[AM05] BaTaNO2 (P4mm): relative permittivity εr (electronic contribution, averaged over directions) = 5.956, orientationally averaged refractive index in the long-wavelength limit = 2.441